Simulation summary

Compound	System	Functional	Electron affinity [eV]
InI	2D sheet	revPBE	2.60
Sb2S3	2D sheet, +1.6% uniaxial strain along the shortest lattice vector	BLYP	5.01